Simulation summary

| compound | space group | theory | remark | frequency of the lowest Γ-point optical mode (negative values denote imaginary frequencies) [cm^-1] |
|---|---|---|---|---|
| tetragonal BiCa₄ITe₂ | I4/mmm, #139 | PET-MAD-S 1.6 (machine-learned potential) | - | 50.91 |
| trigonal Al₄AsP₃ | P3m1, #156 | PET-OMat-S+D3(BJ) (machine-learned potential) | - | 64.45 |
| cubic Ba₂SnZn | Fm3̄m, #225 | MACE-MPA-0+D3(BJ) (machine-learned potential) | - | 62.43 |
| cubic IrMn₂Si | F4̄3m, #216 | r²SCAN | doubtful | 153.2 |
| Mn5FeCo6 | Cmmm | GGA-PBEsol | - | 152.1 |
| tetragonal Ag₅Au₃ | I4̄m2, #119 | GGA-PBEsol | - | 68.56 |
| monoclinic F₈MgSb₂ | C2/m, #12 | PET-MAD-S 1.6+D3(BJ) (machine-learned potential) | - | 61.57 |
| monoclinic AuCrPd₃ | C2/c, #15 | GGA-PBEsol | not the ground state | 56.16 |
| Ba5AgZn4 | P4/mmm | PET-OMat-S (machine-learned potential) | - | 25.98 |
| monoclinic B₂IrNi₃ | C2/m, #12 | GGA-PBEsol | - | 92.93 |
| YScRhPt | P4mm | PET-OMAD-S (machine-learned potential) | - | 88.43 |
| hexagonal CIrV₂ | P6₃/mmc, #194 | PET-OMat-S (machine-learned potential) | - | 72.78 |
| trigonal Co₃Ni₂Rh | P3m1, #156 | GGA-PBEsol | - | 74.15 |
| Y2Ni3Cu | P63/mmc | PET-OMat-S (machine-learned potential) | - | 69.83 |
| cubic CoCuInSc | F4̄3m, #216 | GGA-PBEsol | - | 121.7 |
| orthorhombic Au₃InMg₂Y₃ | Amm2, #38 | GGA-PBEsol | - | 69.98 |
| Sc2Ti2Sn2N | I4/mmm | MACE-MPA-0 (machine-learned potential) | - | 81.82 |
| rhombohedral Sn₄Ti₇ | R3̄m, #166 | GGA-PBEsol | - | 69.37 |
| Ni3GeSe4 | I-42m | MACE-MPA-0 (machine-learned potential) | - | 51.48 |
| tetragonal CrIr₂Rh | I4/mmm, #139 | GGA-PBEsol | - | 144.6 |
| BeCd2SeTe2 | I-4m2 | GGA-PBEsol | - | 39.14 |
| trigonal As₂BiY₃ | P3̄m1, #164 | GGA-PBEsol | - | 83.68 |
| tetragonal AuCa₄Pt | P4/mmm, #123 | PET-OMat-S (machine-learned potential) | - | 66.22 |
| HfZrNb2Sn2 | I4mm | GGA-PBEsol | - | 76.06 |